According to r²SCAN, Cs2LiPO4 [Cmc21] has a powder SHG coefficient of 1.18 pm/V, a maximum SHG coefficient d for parallel pump and harmonic polarizations of 1.71 pm/V and a Miller's ratio of 0.261 pm/V. According to r²SCAN, struvite-type TlMgAsO4·6H2O has a powder SHG coefficient of 1.10 pm/V, a maximum SHG coefficient d for parallel pump and harmonic polarizations of 2.04 pm/V and a Miller's ratio of 0.255 pm/V. At the r²SCAN level, HfTiO4 [I41md] shows a powder SHG coefficient of 1.11 pm/V, a maximum SHG coefficient d for parallel pump and harmonic polarizations of 2.72 pm/V and a Miller's ratio of 0.012 pm/V. According to r²SCAN, B3 ZnO has a powder SHG coefficient of 17.6 pm/V, a maximum SHG coefficient d for parallel pump and harmonic polarizations of 24.0 pm/V, a real part of the refractive index of 2.123 and a Miller's ratio of 0.408 pm/V. Measurements on ZnO (phase not stated) find a refractive index of 2.01 (single value). At the r²SCAN level, RbHSeO4 [P1] shows a powder SHG coefficient of 0.55 pm/V, a maximum SHG coefficient d for parallel pump and harmonic polarizations of 0.99 pm/V and a Miller's ratio of 0.215 pm/V. According to r²SCAN, AgAuF6 [P312] has a powder SHG coefficient of 277 pm/V, a maximum SHG coefficient d for parallel pump and harmonic polarizations of 401 pm/V and a Miller's ratio of 0.462 pm/V. At the r²SCAN level, BaCu2SiSe3S [P1] shows a powder SHG coefficient of 17.6 pm/V, a maximum SHG coefficient d for parallel pump and harmonic polarizations of 34.1 pm/V and a Miller's ratio of 0.112 pm/V. According to r²SCAN, GaAlO3 [R32] has a powder SHG coefficient of 0.29 pm/V, a maximum SHG coefficient d for parallel pump and harmonic polarizations of 0.42 pm/V and a Miller's ratio of 0.018 pm/V. At the r²SCAN level, Ba4Nb2TeO12 [R3m] shows a powder SHG coefficient of 2.76 pm/V, a maximum SHG coefficient d for parallel pump and harmonic polarizations of 3.58 pm/V and a Miller's ratio of 0.075 pm/V. According to r²SCAN, Na2PdS2 [Cmc21] has a powder SHG coefficient of 20.6 pm/V, a maximum SHG coefficient d for parallel pump and harmonic polarizations of 36.9 pm/V and a Miller's ratio of 0.157 pm/V. According to r²SCAN, La3NbO7 [C2221] has a powder SHG coefficient of 0.02 pm/V, a maximum SHG coefficient d for parallel pump and harmonic polarizations of 0.03 pm/V and a Miller's ratio of 0.001 pm/V.